Mn substituting for Co in B20 CoSi (space group P213) (1 in 16) was studied in PBE, where its length of lattice vector a equals 4.438 Å, its average nearest-neighbor distance at the 13-coordinate dopant site equals 2.545 Å and its relative change in volume per atom equals 0.538 %. Within LDA, the point defect Al_Au in CoAuCuIn (space group F-43m) (12.5% Al-doped) is found to have a length of lattice vector a of 6.068 Å, an average nearest-neighbor distance at the 8-coordinate dopant site of 2.510 Å and a relative change in volume per atom of -0.651 %. Within r2SCAN, the point defect P_S in ordered Cs₀.₅Li₁.₅S (space group P-3m1) (1-in-12 replacement) (remark: doubtful) is found to have a length of lattice vector a of 5.889 Å, a c lattice constant of 6.541 Å and a relative change in volume per atom of 1.593 %. Within PBE, a sheet of ZrTiSe4 is found to have a length of lattice vector a of 3.673 Å, a b of 6.364 Å and a separation of the outermost nuclei along the surface normal of 3.183 Å.